Simulation summary

formula; space group; case; method; CQ(¹⁷O) [MHz]; integrated spin magnetization in the atom's Voronoi volume [electrons]
HfZrO4; Pc; vacancy of O next to interstitial H, polar orthorhombic phase, Hf and Zr in alternate (001) planes, charge -2, spin 1/2, on the O site with 1 Hf and 2 Zr at a mean 2.11 Å, about C1 symmetry, nucleus: O with 2 Hf at 2.02 to 2.08 Å and 1 Zr at 2.15 Å, 3.24 Å from the atom with the most spin; r2SCAN on HSE06 geometries; 1.71; 0.051